| Formula | Case | Functional | Remark | Charged-state formation energy (q = +1) [eV] |
|---|---|---|---|---|
| single Cl-for-O substitution in an amorphous oxide with cation composition In:Ga:Zn = 10:1:1 | at an O site originally bonded to In at 2.01 Å, In at 2.12 Å, In at 2.14 Å, Fermi level at the conduction band minimum, against ½Cl2 and ½O2 | HSE | a learned potential made the glass; not checked against measurements; one site in one model; includes a lasting rearrangement of the glass | 0.89 |